DFT results

## AgMnInTe3 in #1, +1.5% biaxial strain parallel to (100)
r2SCAN results
longest Ag–X distance (X = first-shell neighbor): 2.836 angstrom
strain component in the direction normal to (100): -1.795 %